First-principles data

Calculations on hexafluoroacetylacetone (enol) adsorbed on Ru(0001), with a quarter layer of O in hcp hollows (2×2) (coverage 0.99 per nm², intact) with rev-vdW-DF2 yield a minimum C-Ru distance between adsorbate C and surface Ru of 2.12 angstrom.